Within hybrid DFT (HSE06), CaMgSi (P4/nmm) (remark: doubtful: it includes the strain energy of another functional's geometry) is found to have an energy of formation of -0.4 eV per atom.

Within RPA@r2SCAN, V3Pd2 (I4/mmm) is found to have an energy of formation of -0.2 eV per atom.

NiPtMoV (#47) was studied in DFT (PBEsol), where its energy of formation equals -0.3 eV per atom.

Within r2SCAN+SOC, GaAlZn2La2 (#8) is found to have an energy of formation of -0.5 eV per atom.

RuNiMo (#187) was studied in DFT (r2SCAN), where its energy of formation equals 0.2 eV per atom.

Within PET-MAD-S 1.6 (machine-learned potential), CaBaSb2N2 (#115) is found to have an energy of formation of -0.4 eV per atom.

Mo2WSTe5 (#8) was studied in rVV10, where its energy of formation equals -0.2 eV per atom.

Cd2SiSeS3 (#1) was studied in r2SCAN+D4 (remark: doubtful: it includes the strain energy of another functional's geometry), where its energy of formation equals -0.8 eV per atom.

Rb5AuO2Te (P4/mmm) was studied in r2SCAN+D3(BJ) (remark: doubtful: it includes the strain energy of another functional's geometry), where its energy of formation equals -1.2 eV per atom.

Within MACE-MPA-0 (machine-learned potential), In2B3AsBi4 (#160) is found to have an energy of formation of 0.5 eV per atom.

Within DFT (PBEsol), Al5P3Sb2 (#160) is found to have an energy of formation of -0.3 eV per atom.

Within hybrid DFT (HSE06), Sn2CuNi3 (#191) (remark: doubtful: it includes the strain energy of another functional's geometry) is found to have an energy of formation of 0.0 eV per atom.

Within N12, SrCuZn2Sn (Imm2) is found to have an energy of formation of -0.2 eV per atom.

Within DFT (PBEsol), AlNi2W (#194) is found to have an energy of formation of -0.2 eV per atom.

NaK3H2O2Cl2 (#6) was studied in DFT (PBEsol), where its energy of formation equals -1.6 eV per atom.

Nb3Mo3Ge2Si (P-62m) was studied in DFT (r2SCAN), where its energy of formation equals -0.5 eV per atom.

Sc2NiTl (P4/mmm) was studied in MACE-MPA-0 (machine-learned potential), where its energy of formation equals -0.4 eV per atom.

WTa2VC3 (R3m) was studied in DFT (LDA) (remark: doubtful: it includes the strain energy of another functional's geometry), where its energy of formation equals -0.4 eV per atom.

Ga4AlSb3As2 (Imm2) was studied in WC (remark: doubtful: it includes the strain energy of another functional's geometry), where its energy of formation equals -0.2 eV per atom.

Ga5InAs6 (#156) was studied in r2SCAN+SOC (remark: doubtful: it includes the strain energy of another functional's geometry), where its energy of formation equals -0.4 eV per atom.

Within MACE-MPA-0 (machine-learned potential), SnBa4Ge3O12 (#1) is found to have an energy of formation of -2.4 eV per atom.

Within DFT (r2SCAN), Ni7Ge (#225) is found to have an energy of formation of -0.1 eV per atom.

Within r2SCAN+SOC, Pd6ScSb (#123) is found to have an energy of formation of -0.6 eV per atom.

Zn3Mg2S3Se2 (#160) was studied in DFT (r2SCAN), where its energy of formation equals -1.1 eV per atom.